We ran LAK + Boltzmann transport with a constant relaxation time on cubic Laves phase SrPd2 (Fd-3m) (relaxed using the r2SCAN functional) (remark: the same calculation in r2SCAN missed its lab check on Hall coefficients for a constant mean free path; the mean Hall coefficient's sign depends on the scattering that is assumed) and found that its ordinary Hall coefficient for ωcτ ≪ 1 at 295 K (RH < 0 for electrons) is 1.23 ×10⁻¹⁰ m³/C.

We ran PBEsol + Boltzmann transport with a constant relaxation time on LiRh3 (Imm2) (r2SCAN-optimized geometry with lattice parameters a < c < b) (remark: the same calculation in r2SCAN missed its lab check on Hall coefficients for a constant mean free path; so anisotropic that a polycrystal's value can lie far from the mean) and found that its ordinary Hall effect (OHE) coefficient in a weak a-axis magnetic field at 295 K (negative for electrons) is 0.910 ×10⁻¹⁰ m³/C, its weak-field ordinary Hall coefficient at 295 K with the magnetic field along the b axis is 0.859 ×10⁻¹⁰ m³/C, its low-field ordinary Hall coefficient RH at 295 K for B ∥ c is 1.35 ×10⁻¹⁰ m³/C and its directionally averaged low-field Hall coefficient R0 at T = 295 K is 1.04 ×10⁻¹⁰ m³/C.

We ran HSE06 + Boltzmann transport with a constant mean free path on Y3PbC (Pm-3m) (relaxed using the r2SCAN functional) (remark: the same calculation in r2SCAN missed its lab check) and found that its ordinary Hall coefficient for ωcτ ≪ 1 at 295 K (RH < 0 for electrons) is -7.96 ×10⁻¹⁰ m³/C.

We ran HSE06 + Boltzmann transport with a constant relaxation time on B33 HfPt (Cmcm) (r2SCAN-optimized geometry with lattice parameters a < c < b) (remark: the same calculation in r2SCAN missed its lab check on Hall coefficients for a constant mean free path; the lattice has imaginary phonons at 295 K in one or more functionals) and found that its ordinary Hall effect (OHE) coefficient in a weak a-axis magnetic field at 295 K (negative for electrons) is -6.72 ×10⁻¹⁰ m³/C, its weak-field ordinary Hall coefficient at 295 K with the magnetic field along the b axis is -1.33 ×10⁻¹⁰ m³/C, its low-field ordinary Hall coefficient RH at 295 K for B ∥ c is -4.37 ×10⁻¹⁰ m³/C and its directionally averaged low-field Hall coefficient R0 at T = 295 K is -4.14 ×10⁻¹⁰ m³/C.

When B2 HfOs (relaxed using the r2SCAN functional) is calculated with LAK + Boltzmann transport with a constant relaxation time (remark: the same calculation in r2SCAN missed its lab check on Hall coefficients for a constant mean free path), the ordinary Hall coefficient for ωcτ ≪ 1 at 295 K (RH < 0 for electrons) is 8.53 ×10⁻¹⁰ m³/C.

When Zr5Sb3P (P63/mcm) (r2SCAN structure) is calculated with HSE06 + Boltzmann transport with a constant mean free path (remark: the same calculation in r2SCAN missed its lab check), the ordinary Hall effect (OHE) coefficient in a weak a-axis magnetic field at 295 K (negative for electrons) is -1.75 ×10⁻¹⁰ m³/C, the low-field ordinary Hall coefficient RH at 295 K for B ∥ c is -9.87 ×10⁻¹⁰ m³/C and the directionally averaged low-field Hall coefficient R0 at T = 295 K is -4.46 ×10⁻¹⁰ m³/C.

We ran PBEsol + Boltzmann transport with a constant relaxation time on SrCuP (P63/mmc) (r2SCAN structure) (remark: the same calculation in r2SCAN missed its lab check on Hall coefficients for a constant mean free path; it has a gap, or nearly one, in some functional, so may be no metal; the mean Hall coefficient's sign depends on the scattering that is assumed; so anisotropic that a polycrystal's value can lie far from the mean) and found that its ordinary Hall effect (OHE) coefficient in a weak a-axis magnetic field at 295 K (negative for electrons) is 47.9 ×10⁻¹⁰ m³/C, its low-field ordinary Hall coefficient RH at 295 K for B ∥ c is 135 ×10⁻¹⁰ m³/C and its directionally averaged low-field Hall coefficient R0 at T = 295 K is 77.1 ×10⁻¹⁰ m³/C.

We ran PBEsol + Boltzmann transport with a constant mean free path on SrZn11 (I41/amd) (relaxed using the r2SCAN functional) (remark: the same calculation in r2SCAN missed its lab check; the mean Hall coefficient's sign depends on the scattering that is assumed) and found that its ordinary Hall effect (OHE) coefficient in a weak a-axis magnetic field at 295 K (negative for electrons) is 3.20 ×10⁻¹⁰ m³/C, its low-field ordinary Hall coefficient RH at 295 K for B ∥ c is -1.10 ×10⁻¹⁰ m³/C and its directionally averaged low-field Hall coefficient R0 at T = 295 K is 1.77 ×10⁻¹⁰ m³/C.

We ran r2SCAN + Boltzmann transport with a constant relaxation time on Re2N (P63/mmc) (r2SCAN structure) (remark: this method missed its lab check on Hall coefficients for a constant mean free path) and found that its ordinary Hall effect (OHE) coefficient in a weak a-axis magnetic field at 295 K (negative for electrons) is -1.24 ×10⁻¹⁰ m³/C, its low-field ordinary Hall coefficient RH at 295 K for B ∥ c is -2.20 ×10⁻¹⁰ m³/C and its directionally averaged low-field Hall coefficient R0 at T = 295 K is -1.56 ×10⁻¹⁰ m³/C.

We ran PBEsol + Boltzmann transport with a constant mean free path on Lu3Pt4 (R-3) (r2SCAN structure) (remark: the same calculation in r2SCAN missed its lab check; the mean Hall coefficient's sign depends on the scattering that is assumed) and found that its ordinary Hall effect (OHE) coefficient in a weak a-axis magnetic field at 295 K (negative for electrons) is 3.00 ×10⁻¹⁰ m³/C, its low-field ordinary Hall coefficient RH at 295 K for B ∥ c is -0.529 ×10⁻¹⁰ m³/C and its directionally averaged low-field Hall coefficient R0 at T = 295 K is 1.83 ×10⁻¹⁰ m³/C.

We ran HSE06 + Boltzmann transport with a constant relaxation time on BaIr2B2 (I4/mmm) (r2SCAN structure) (remark: the same calculation in r2SCAN missed its lab check on Hall coefficients for a constant mean free path) and found that its ordinary Hall effect (OHE) coefficient in a weak a-axis magnetic field at 295 K (negative for electrons) is -13.8 ×10⁻¹⁰ m³/C, its low-field ordinary Hall coefficient RH at 295 K for B ∥ c is 9.26 ×10⁻¹⁰ m³/C and its directionally averaged low-field Hall coefficient R0 at T = 295 K is -6.12 ×10⁻¹⁰ m³/C.

We ran LAK + Boltzmann transport with a constant mean free path on ZrVP (Pnma) (r2SCAN structure, axes b < a < c) (remark: the same calculation in r2SCAN missed its lab check; the mean Hall coefficient's sign depends on the scattering that is assumed) and found that its ordinary Hall effect (OHE) coefficient in a weak a-axis magnetic field at 295 K (negative for electrons) is 3.13 ×10⁻¹⁰ m³/C, its weak-field ordinary Hall coefficient at 295 K with the magnetic field along the b axis is 2.85 ×10⁻¹⁰ m³/C, its low-field ordinary Hall coefficient RH at 295 K for B ∥ c is -5.33 ×10⁻¹⁰ m³/C and its directionally averaged low-field Hall coefficient R0 at T = 295 K is 0.218 ×10⁻¹⁰ m³/C.

We ran PBEsol + Boltzmann transport with a constant relaxation time on Nb5Ni4P4 (I4/m) (relaxed using the r2SCAN functional) (remark: the same calculation in r2SCAN missed its lab check on Hall coefficients for a constant mean free path; a component's sign depends on the scattering that is assumed) and found that its ordinary Hall effect (OHE) coefficient in a weak a-axis magnetic field at 295 K (negative for electrons) is -0.268 ×10⁻¹⁰ m³/C, its low-field ordinary Hall coefficient RH at 295 K for B ∥ c is -1.18 ×10⁻¹⁰ m³/C and its directionally averaged low-field Hall coefficient R0 at T = 295 K is -0.571 ×10⁻¹⁰ m³/C.

When ReGa3 (P42/mnm) (relaxed using the r2SCAN functional) is calculated with PBEsol + Boltzmann transport with a constant relaxation time (remark: the same calculation in r2SCAN missed its lab check on Hall coefficients for a constant mean free path), the ordinary Hall effect (OHE) coefficient in a weak a-axis magnetic field at 295 K (negative for electrons) is 7.33 ×10⁻¹⁰ m³/C, the low-field ordinary Hall coefficient RH at 295 K for B ∥ c is -20.4 ×10⁻¹⁰ m³/C and the directionally averaged low-field Hall coefficient R0 at T = 295 K is -1.90 ×10⁻¹⁰ m³/C.

When Sc3MgRu2 (P4/mmm) (relaxed using the r2SCAN functional) is calculated with PBEsol + Boltzmann transport with a constant relaxation time (remark: the same calculation in r2SCAN missed its lab check on Hall coefficients for a constant mean free path), the ordinary Hall effect (OHE) coefficient in a weak a-axis magnetic field at 295 K (negative for electrons) is 2.28 ×10⁻¹⁰ m³/C, the low-field ordinary Hall coefficient RH at 295 K for B ∥ c is 0.333 ×10⁻¹⁰ m³/C and the directionally averaged low-field Hall coefficient R0 at T = 295 K is 1.63 ×10⁻¹⁰ m³/C.

When NbRhP (Pnma) (r²SCAN geometry, b < a < c setting) is calculated with r2SCAN + Boltzmann transport with a constant mean free path (remark: this method missed its lab check; a component's sign depends on the scattering that is assumed), the ordinary Hall effect (OHE) coefficient in a weak a-axis magnetic field at 295 K (negative for electrons) is 0.202 ×10⁻¹⁰ m³/C, the weak-field ordinary Hall coefficient at 295 K with the magnetic field along the b axis is -5.60 ×10⁻¹⁰ m³/C, the low-field ordinary Hall coefficient RH at 295 K for B ∥ c is -2.58 ×10⁻¹⁰ m³/C and the directionally averaged low-field Hall coefficient R0 at T = 295 K is -2.66 ×10⁻¹⁰ m³/C.

When ScRhSi2 (Pnma) (r²SCAN geometry, b < a < c setting) is calculated with r2SCAN + spin-orbit coupling + Boltzmann transport with a constant relaxation time (remark: the same calculation in r2SCAN missed its lab check on Hall coefficients for a constant mean free path; may not be converged; so anisotropic that a polycrystal's value can lie far from the mean), the ordinary Hall effect (OHE) coefficient in a weak a-axis magnetic field at 295 K (negative for electrons) is -0.951 ×10⁻¹⁰ m³/C, the weak-field ordinary Hall coefficient at 295 K with the magnetic field along the b axis is -6.26 ×10⁻¹⁰ m³/C, the low-field ordinary Hall coefficient RH at 295 K for B ∥ c is 14.9 ×10⁻¹⁰ m³/C and the directionally averaged low-field Hall coefficient R0 at T = 295 K is 2.58 ×10⁻¹⁰ m³/C.

When Zr5Sb3S (P63/mcm) (relaxed using the r2SCAN functional) is calculated with HSE06 + Boltzmann transport with a constant relaxation time (remark: the same calculation in r2SCAN missed its lab check on Hall coefficients for a constant mean free path; a component's sign depends on the scattering that is assumed; so anisotropic that a polycrystal's value can lie far from the mean), the ordinary Hall effect (OHE) coefficient in a weak a-axis magnetic field at 295 K (negative for electrons) is -1.39 ×10⁻¹⁰ m³/C, the low-field ordinary Hall coefficient RH at 295 K for B ∥ c is 9.04 ×10⁻¹⁰ m³/C and the directionally averaged low-field Hall coefficient R0 at T = 295 K is 2.09 ×10⁻¹⁰ m³/C.

When cesium graphite (P6/mmm) (relaxed using the r2SCAN functional) is calculated with r2SCAN + spin-orbit coupling + Boltzmann transport with a constant mean free path (remark: the same calculation in r2SCAN missed its lab check; so anisotropic that a polycrystal's value can lie far from the mean), the ordinary Hall effect (OHE) coefficient in a weak a-axis magnetic field at 295 K (negative for electrons) is -8.22 ×10⁻¹⁰ m³/C, the low-field ordinary Hall coefficient RH at 295 K for B ∥ c is 1.14 ×10⁻¹⁰ m³/C and the directionally averaged low-field Hall coefficient R0 at T = 295 K is -5.10 ×10⁻¹⁰ m³/C.

When MoAl5 (P6322) (r2SCAN structure) is calculated with r2SCAN + Boltzmann transport with a constant mean free path (remark: this method missed its lab check; a component's sign depends on the scattering that is assumed), the ordinary Hall effect (OHE) coefficient in a weak a-axis magnetic field at 295 K (negative for electrons) is -4.86 ×10⁻¹⁰ m³/C, the low-field ordinary Hall coefficient RH at 295 K for B ∥ c is 0.408 ×10⁻¹⁰ m³/C and the directionally averaged low-field Hall coefficient R0 at T = 295 K is -3.11 ×10⁻¹⁰ m³/C.

When CaZnSi (P63/mmc) (relaxed using the r2SCAN functional) is calculated with HSE06 + Boltzmann transport with a constant relaxation time (remark: the same calculation in r2SCAN missed its lab check on Hall coefficients for a constant mean free path; its Fermi surface is small, so slight doping could change this greatly; the mean Hall coefficient's sign depends on the scattering that is assumed), the ordinary Hall effect (OHE) coefficient in a weak a-axis magnetic field at 295 K (negative for electrons) is 79.2 ×10⁻¹⁰ m³/C, the low-field ordinary Hall coefficient RH at 295 K for B ∥ c is 449 ×10⁻¹⁰ m³/C and the directionally averaged low-field Hall coefficient R0 at T = 295 K is 203 ×10⁻¹⁰ m³/C.

When rutile osmium dioxide (relaxed using the r2SCAN functional) is calculated with HSE06 + Boltzmann transport with a constant relaxation time (remark: the same calculation in r2SCAN missed its lab check on Hall coefficients for a constant mean free path; a component's sign depends on the scattering that is assumed), the ordinary Hall effect (OHE) coefficient in a weak a-axis magnetic field at 295 K (negative for electrons) is 4.68 ×10⁻¹⁰ m³/C, the low-field ordinary Hall coefficient RH at 295 K for B ∥ c is -2.62 ×10⁻¹⁰ m³/C and the directionally averaged low-field Hall coefficient R0 at T = 295 K is 2.25 ×10⁻¹⁰ m³/C.

We ran r2SCAN + Boltzmann transport with a constant relaxation time on Zr9Ni11 (I4/m) (relaxed using the r2SCAN functional) (remark: this method missed its lab check on Hall coefficients for a constant mean free path) and found that its ordinary Hall effect (OHE) coefficient in a weak a-axis magnetic field at 295 K (negative for electrons) is 2.47 ×10⁻¹⁰ m³/C, its low-field ordinary Hall coefficient RH at 295 K for B ∥ c is 8.04 ×10⁻¹⁰ m³/C and its directionally averaged low-field Hall coefficient R0 at T = 295 K is 4.33 ×10⁻¹⁰ m³/C.

We ran PBEsol + Boltzmann transport with a constant relaxation time on LaNi2Si2 (I4/mmm) (r2SCAN structure) (remark: the same calculation in r2SCAN missed its lab check on Hall coefficients for a constant mean free path) and found that its ordinary Hall effect (OHE) coefficient in a weak a-axis magnetic field at 295 K (negative for electrons) is 1.67 ×10⁻¹⁰ m³/C, its low-field ordinary Hall coefficient RH at 295 K for B ∥ c is -1.83 ×10⁻¹⁰ m³/C and its directionally averaged low-field Hall coefficient R0 at T = 295 K is 0.504 ×10⁻¹⁰ m³/C.